Computed values

[DFT-PBEsol] HfRe (space group No. 227): bulk modulus = 229 GPa
[DFT-r2SCAN] C2Mo2O2W (space group No. 166): bulk modulus = 118 GPa
[r2SCAN+rVV10] CsGaO6Ti2 (space group No. 71): bulk modulus = 83 GPa
[DFT-r2SCAN] FeNiGa (space group P-3m1): bulk modulus = 168 GPa
[r2SCAN+rVV10] SiTe2 (space group No. 14): bulk modulus = 13 GPa
[DFT-r2SCAN] Cs4Se14Ta7 (space group No. 174): bulk modulus = 47 GPa
[r2SCAN+rVV10] KNaZn2H2Te2 (space group P21/m): bulk modulus = 16 GPa
[DFT-r2SCAN] B6Dy5MoO18 (space group No. 147): bulk modulus = 160 GPa
[DFT-r2SCAN] LiSbSr (space group No. 62): bulk modulus = 36 GPa
[DFT-r2SCAN] As2MoSi4Zr2 (space group No. 139): bulk modulus = 134 GPa
[r2SCAN+rVV10] Ag3LuS6Sb2 (space group No. 148): bulk modulus = 27 GPa
[DFT-PBEsol] MgN5Sc2Zr2 (space group No. 139): bulk modulus = 227 GPa
[r2SCAN+rVV10] Hf2Mg3Sc6Te16 (space group No. 160): bulk modulus = 43 GPa
[DFT-r2SCAN] Au2CoFe6 (space group No. 129): bulk modulus = 174 GPa
[DFT-PBEsol] Al5GeP4 (space group No. 82): bulk modulus = 78 GPa
[DFT-r2SCAN] LiMgPdSn-type CoGaMnNi: bulk modulus = 180 GPa
[r2SCAN+U] Ac2O7Ti2 (space group No. 227): bulk modulus = 178 GPa
[DFT-PBEsol] BC3Hf8N4 (space group No. 166): bulk modulus = 255 GPa
[r2SCAN+U] Ba2CuWO6 (space group I4/mmm): bulk modulus = 130 GPa
[DFT-r2SCAN] BCaO3SbSr2 (space group No. 176): bulk modulus = 58 GPa
[DFT-r2SCAN] Mg2ZnF6 (space group P42/mnm): bulk modulus = 109 GPa
[r2SCAN+U+rVV10] Mo2NiO7 (space group No. 2): bulk modulus = 59 GPa
[DFT-r2SCAN] Mo2N4Pt2Ti3 (space group No. 164): bulk modulus = 281 GPa
[r2SCAN+rVV10] Al4IrLa4Ni3 (space group No. 6): bulk modulus = 88 GPa
[DFT-r2SCAN] CaFeO5Si (space group No. 15): bulk modulus = 133 GPa
[DFT-r2SCAN] AlB6Mn5 (space group No. 11): bulk modulus = 224 GPa
[DFT-r2SCAN] Ba2MoO8W (space group No. 82): bulk modulus = 63 GPa
[DFT-r2SCAN] Al4V7O16 (space group R-3m): bulk modulus = 193 GPa
[r2SCAN+U] CuMg12Ni4O18Sc (space group No. 129): bulk modulus = 173 GPa
[DFT-r2SCAN] Mo6NdO2S6 (space group No. 148): bulk modulus = 106 GPa
[DFT-r2SCAN] Al2Os2Si (space group No. 107): bulk modulus = 239 GPa
[DFT-r2SCAN] AlCo2Li (space group No. 139): bulk modulus = 119 GPa